Simulation summary

Q: What does PBEsol give for MoCr6Nb (space group P4/mmm, no. 123)?
A: The mean density of states in a window of roughly ±0.2 eV centred on EF is 0.553 states/eV per atom.

Q: What does LDA give for Ag2Al (space group Pmmn)?
A: The mean density of states in a window of roughly ±0.2 eV centred on EF is 0.306 states/eV per atom.

Q: What does PBEsol give for AlTiMg2 (space group P4/mmm, no. 123)?
A: The mean density of states in a window of roughly ±0.2 eV centred on EF is 0.584 states/eV per atom, the average vF is 3.743 10⁵ m/s, the arithmetic mean of the Voigt and Reuss shear moduli is 47.08 GPa, the aggregate Young's modulus Y (VRH) is 116.2 GPa, the stiffness matrix element C11 is 105.2 GPa and the stiffness matrix element C12 is 72.03 GPa.

Task: estimate the r²SCAN result for carbon ditelluride (CTe2) (space group Cmce, no. 64) (at a pressure of 3 GPa).
Answer: mean density of states in a window of roughly ±0.2 eV centred on EF 0.094 states/eV per atom

Task: estimate the rSCAN result for Ga2GeTe4 (space group I-4m2, no. 119).
Answer: mean density of states in a window of roughly ±0.2 eV centred on EF 0.564 states/eV per atom

Task: estimate the MS2 result for TiPt5P (space group P4/mmm) (+3% biaxial strain in the (001) plane, other dimensions held).
Answer: mean density of states in a window of roughly ±0.2 eV centred on EF 0.642 states/eV per atom

Q: What does r²SCAN give for Ni4PtHf (space group F-43m, no. 216)?
A: The mean density of states in a window of roughly ±0.2 eV centred on EF is 0.894 states/eV per atom.

Q: What does r²SCAN give for Cr3Ge (space group Fm-3m, no. 225) (+1% biaxial strain in (111), no Poisson relaxation)?
A: The mean density of states in a window of roughly ±0.2 eV centred on EF is 0.630 states/eV per atom, the average vF is 2.405 10⁵ m/s, the spin polarization near the Fermi level is -91.08 %, the maximum local spin moment is 2.951 μ_B, the mL (most magnetic element) is -0.004 μ_B and the strain energy is 2.147 meV per atom.

Q: What does HISS give for Ag2S3 (space group R-3m, no. 166)?
A: The mean density of states in a window of roughly ±0.2 eV centred on EF is 0.302 states/eV per atom.

Q: What does r²SCAN+SOC give for TiMnS8 (space group P422)?
A: The mean density of states in a window of roughly ±0.2 eV centred on EF is 0.241 states/eV per atom.

Task: estimate the r²SCAN result for SnGa (space group P-6m2, no. 187).
Answer: mean density of states in a window of roughly ±0.2 eV centred on EF 0.468 states/eV per atom

Q: What does SCAN give for Ge2Zn2STe3 (space group P4/mmm, no. 123)?
A: The mean density of states in a window of roughly ±0.2 eV centred on EF is 0.214 states/eV per atom.

Q: What does rMS-RPBEl give for Ni2IrV2Si4 (space group P3m1, no. 156) (uniaxially strained by +1% along [0001])?
A: The mean density of states in a window of roughly ±0.2 eV centred on EF is 0.414 states/eV per atom, the spin polarization near the Fermi level is 32.89 % and the maximum local spin moment is 0.791 μ_B.

Task: estimate the PBEsol result for InAg3AuNi (space group P-6m2, no. 187) (lattice parameters set to NiAuCu3In values).
Answer: mean density of states in a window of roughly ±0.2 eV centred on EF 0.317 states/eV per atom

Task: estimate the r²SCAN result for Pd3Ag5 (space group P2/m, no. 10).
Answer: mean density of states in a window of roughly ±0.2 eV centred on EF 0.335 states/eV per atom, arithmetic mean of the Voigt and Reuss shear moduli 39.92 GPa, aggregate Young's modulus Y (VRH) 108.6 GPa, Voigt-Reuss-Hill Poisson ratio ν_VRH 0.360, aggregate compressional wave velocity VP 4.085 km s⁻¹ and speed of sound (shear waves, polycrystal) 1.910 km s⁻¹

Task: estimate the LDA result for Pt2CoGe4 (space group C2/m, no. 12).
Answer: mean density of states in a window of roughly ±0.2 eV centred on EF 0.347 states/eV per atom

Q: What does PBEsol give for Nb3Hf2Te4 (space group Cm, no. 8) (+3.6% shear deformation between [001] and [010])?
A: The mean density of states in a window of roughly ±0.2 eV centred on EF is 0.448 states/eV per atom, the strain energy is 5.456 meV per atom and the shear stress is 2.179 GPa.

Task: estimate the PBEsol result for Ce2N2Cl5 (space group Cmmm, no. 65).
Answer: mean density of states in a window of roughly ±0.2 eV centred on EF 1.107 states/eV per atom

Task: estimate the LDA result for CoCa3C4 (space group C2/m, no. 12).
Answer: mean density of states in a window of roughly ±0.2 eV centred on EF 0.305 states/eV per atom

Q: What does r²SCAN+D3(BJ) give for AuSe2Br6 (space group P-1, no. 2) (at a pressure of 2 GPa)?
A: The mean density of states in a window of roughly ±0.2 eV centred on EF is 0.304 states/eV per atom.

Q: What does PBEsol give for AlNb2C MAX phase (+1.2% shear deformation between [1-100] and [11-20])?
A: The mean density of states in a window of roughly ±0.2 eV centred on EF is 0.396 states/eV per atom, the strain energy is 0.733 meV per atom and the shear stress is 1.380 GPa.

Q: What does r²SCAN give for Al2NbW3N2 (space group P3m1, no. 156)?
A: The mean density of states in a window of roughly ±0.2 eV centred on EF is 0.632 states/eV per atom.

Q: What does optB86b-vdW give for Mg2Ge3 (space group C2/m)?
A: The mean density of states in a window of roughly ±0.2 eV centred on EF is 0.458 states/eV per atom.

Task: estimate the optB86b-vdW result for HfTi3N2 (space group P4mm) (+2.25% uniaxial strain along [001]).
Answer: mean density of states in a window of roughly ±0.2 eV centred on EF 0.502 states/eV per atom